Computed values

We ran LDA on a neutral Mg-site vacancy (VMg) in MgCu₅ (#191) (supercell of 36 atoms) and found that its D(E) averaged from about 0.4 eV below to about 0.4 eV above E_F is 0.312 states/eV per atom.

We ran SOGGA on Sn on the Ga site (SnGa) in IrGa₄Al (#140) (1 out of 16) (remark: doubtful) and found that its D(E) averaged from about 0.4 eV below to about 0.4 eV above E_F is 0.362 states/eV per atom.

When Sn substituting for Ti (site 2 of 2) in D024 TiPt3 (P63/mmc) (1 in 8) is calculated with r2SCAN+SOC (remark: doubtful: the average over energy may be far from the value at the Fermi level itself, and can even change the other way), the D(E) averaged from about 0.4 eV below to about 0.4 eV above E_F is 0.464 states/eV per atom.

When vanadium on the La site in anti-ThCr2Si2-type La₂BiO₂ (1 out of 10) is calculated with BLYP, the D(E) averaged from about 0.4 eV below to about 0.4 eV above E_F is 0.288 states/eV per atom, the spin polarization P close to the Fermi level is 38.26 %, the M_tot per cell is 2.039 Bohr magnetons and the largest single-site spin moment (m_max) is 1.832 Bohr magnetons.

We ran r2SCAN on Ti₂Mn₂VNiAl₂ (#115) and found that its D(E) averaged from about 0.4 eV below to about 0.4 eV above E_F is 0.797 states/eV per atom, its spin polarization P close to the Fermi level is -16.16 % and its largest single-site spin moment (m_max) is 3.365 Bohr magnetons.

When a neutral N interstitial defect (Nᵢ) in Y₂Pt₃AlSi₄ (#115) (supercell of 30 atoms) is calculated with optB88-vdW, the D(E) averaged from about 0.4 eV below to about 0.4 eV above E_F is 0.318 states/eV per atom.

We ran rVV10 on Br substituting for Se (site 1 of 3) in TaSn2S3Se3 (P3m1) (16.7% Br) and found that its D(E) averaged from about 0.4 eV below to about 0.4 eV above E_F is 0.366 states/eV per atom.

We ran r2SCAN on Ti on the Hf site (TiHf) (site 2 of 2) in Hf₃Ta₂NbC₆ (#164) (1 out of 9) and found that its D(E) averaged from about 0.4 eV below to about 0.4 eV above E_F is 0.267 states/eV per atom.

We ran mTASK on CaMgIn (P4/nmm) and found that its D(E) averaged from about 0.4 eV below to about 0.4 eV above E_F is 0.396 states/eV per atom.

When UNi₃Pt₂ (#44) is calculated with r2SCAN-L, the D(E) averaged from about 0.4 eV below to about 0.4 eV above E_F is 1.393 states/eV per atom.

We ran HSE06 on Cu₂SnTe₃ (#8) and found that its D(E) averaged from about 0.4 eV below to about 0.4 eV above E_F is 0.054 states/eV per atom.

We ran vdW-DF2 on W₄Ru₃Co (#69) and found that its D(E) averaged from about 0.4 eV below to about 0.4 eV above E_F is 0.896 states/eV per atom.

When Ba₂ScTiO₆ (#225) is calculated with optPBE-vdW, the D(E) averaged from about 0.4 eV below to about 0.4 eV above E_F is 0.693 states/eV per atom and the largest single-site spin moment (m_max) is 0.000 Bohr magnetons.

When Cu on the Co site (CuCo) in tetragonal Rh₂CoSb (1 out of 8) is calculated with r2SCAN, the D(E) averaged from about 0.4 eV below to about 0.4 eV above E_F is 0.380 states/eV per atom, the spin polarization P close to the Fermi level is -10.95 %, the M_tot per cell is 15.79 Bohr magnetons and the largest single-site spin moment (m_max) is 1.994 Bohr magnetons.

When a neutral Mg-site vacancy (VMg) (next to 2 Ba, 9 Mg and 1 Zn) in BaMg₁₁Zn (#2) (supercell of 26 atoms) is calculated with vdW-DF-cx, the D(E) averaged from about 0.4 eV below to about 0.4 eV above E_F is 0.497 states/eV per atom.

When ordered Hf₀.₅Zr₀.₅V₂ (#216) is calculated with r2SCAN+SOC, the D(E) averaged from about 0.4 eV below to about 0.4 eV above E_F is 1.988 states/eV per atom.